First-principles data

Calculations on CaTc2O8 (calcium technetium oxide) (P-3m1) with r2SCAN+rVV10 yield a conduction-band effective mass of 1.80 m_0. Calculations on Cs2H2S (C2/c) with r²SCAN yield a conduction-band effective mass of 0.51 m_0.